DFT results

## YAu3Si2 (C2/m), (010) surface, ending in YAu3Si2 over YAu3Si2
r2SCAN meta-GGA results
surface energy: 1.16 J/m²

## orthorhombic calcium metastannate, (001)-oriented surface, terminated by 2 O over O
r2SCAN meta-GGA results
surface energy: 1.44 J/m²

## magnesium vanadium oxide (MgV₃O₇) (No. 62), (100)-oriented surface, terminated by Mg over 2 O, O and 2 V
r2SCAN+U results
surface energy: 0.65 J/m²

## FeTeO₃F (No. 14), (001)-oriented surface, terminated by F over FeO
r2SCAN+U results
surface energy: 0.69 J/m²

## terbium indium sulfide (Tb₃InS₆) (No. 58), (010)-oriented surface, terminated by Tb over S and S
r2SCAN meta-GGA results
surface energy: 0.94 J/m²

## Bi3GaS6 (Cmc21), (110) surface, ending in S over Bi, S and S
r2SCAN+rVV10 results
surface energy: 0.43 J/m²

## perovskite-type Rh₃TmB, (111)-oriented surface, terminated by a half-occupied layer of B over TmRh₃
r2SCAN meta-GGA results
surface energy: 2.30 J/m²

## ordered HgGeAs₀.₅P₁.₅ (No. 5), (20-1)-oriented surface, terminated by a half-occupied layer of P over Hg
r2SCAN meta-GGA results
surface energy: 0.71 J/m²

## beta-strontium carbodiimide, (11-20)-oriented surface, terminated by SrCN₂ over SrCN₂
r2SCAN meta-GGA results
surface energy: 0.65 J/m²

## cobalt gallium germanide (Co₃GaGe₂) (No. 191), (10-10)-oriented surface, terminated by a half-occupied layer of CoGa over Ge
r2SCAN meta-GGA results
surface energy: 1.76 J/m²

## MnCoAl₂ intermetallic (No. 123), (110)-oriented surface, terminated by a half-occupied layer of Al over MnCo
r2SCAN meta-GGA results
surface energy: 2.22 J/m²

## Zr4N5 (C2/m), (101) surface, ending in Zr over Zr and 5 N
r2SCAN meta-GGA results
surface energy: 1.41 J/m²

## y-YPS, (103)-oriented surface, terminated by Si (out of SiO₂) over a half-occupied layer of Y₂O₃, 2 O (out of SiO₂) and SiO₂
r2SCAN meta-GGA results
surface energy: 1.44 J/m²

## PtAuIn₂ intermetallic (No. 164), (10-11)-oriented surface, terminated by a half-occupied layer of Pt over In
r2SCAN meta-GGA results
surface energy: 1.05 J/m²

## RuSi (ruthenium monosilicide) (No. 12), (001)-oriented surface, terminated by Si over Ru
r2SCAN meta-GGA results
surface energy: 1.81 J/m²

## ZrCoIrIn intermetallic (No. 216), (110)-oriented surface, terminated by ZrCoIrIn over ZrCoIrIn
r2SCAN meta-GGA results
surface energy: 1.85 J/m²

## rhombohedral perovskite NiLaO₃, (0001)-oriented surface, terminated by a half-occupied layer of Ni over LaO₃
r2SCAN meta-GGA results
surface energy: 1.54 J/m²

## scandium titanium nitride (Sc₄TiN₄) (No. 87), (110)-oriented surface, terminated by a half-occupied layer of Ti over ScN
r2SCAN meta-GGA results
surface energy: 2.20 J/m²

## Li₂BeF₄ (dilithium tetrafluoroberyllate) (No. 148), (21-31)-oriented surface, terminated by Li over Li and 3 F
r2SCAN meta-GGA results
surface energy: 0.50 J/m²

## SbP₂O₆ (No. 63), (110)-oriented surface, terminated by O over P
r2SCAN meta-GGA results
surface energy: 0.31 J/m²

## HfSe₃ (hafnium triselenide) (No. 63), (110)-oriented surface, terminated by Se over Hf
r2SCAN+rVV10 results
surface energy: 0.38 J/m²

## Mg₄ZrAg intermetallic (No. 123), (101)-oriented surface, terminated by Mg over Mg and ZrAg
r2SCAN meta-GGA results
surface energy: 1.23 J/m²

## cubic titanium(IV) carbide, (100)-oriented surface, terminated by TiC over TiC
r2SCAN meta-GGA results
surface energy: 1.78 J/m²
experiment: TiC (Fm-3m): mean surface energy = 1.19 J/m² (polycrystal)

## stannite SnBeCu₂S₄, (001)-oriented surface, terminated by a half-occupied layer of Cu over 2 S
r2SCAN meta-GGA results
surface energy: 0.52 J/m²

## AlGeTe₃ (No. 162), (10-11)-oriented surface, terminated by Te over Al
r2SCAN+rVV10 results
surface energy: 0.34 J/m²

## hcp nickel (No. 194), (10-11)-oriented surface, terminated by Ni over Ni
r2SCAN meta-GGA results
surface energy: 2.21 J/m²
experiment: Ni (Fm-3m): mean surface energy = 1.94 J/m² (at melting point, in vacuum, zero creep)

## V₂NiTe₂O₁₀ (No. 2), (010)-oriented surface, terminated by Te over O
r2SCAN+U results
surface energy: 0.68 J/m²

## iron vanadium oxide (FeV₂O₄) (No. 88), (101)-oriented surface, terminated by a half-occupied layer of V over Fe
r2SCAN+U results
surface energy: 1.41 J/m²

## La₃Pd₄Zn₄ intermetallic (No. 71), (001)-oriented surface, terminated by Pd over 2 Zn
r2SCAN meta-GGA results
surface energy: 1.08 J/m²

## LaAg3Al2 (P6/mmm), (0001) surface, ending in half a plane of Ag over LaAl2
r2SCAN meta-GGA results
surface energy: 1.24 J/m²

## half-Heusler niobium iron antimonide, (100)-oriented surface, terminated by a half-occupied layer of Fe over NbSb
r2SCAN meta-GGA results
surface energy: 2.41 J/m²

## TiFe₆Al₆ intermetallic (No. 71), (011)-oriented surface, terminated by a half-occupied layer of Fe over 2 Al
r2SCAN meta-GGA results
surface energy: 2.20 J/m²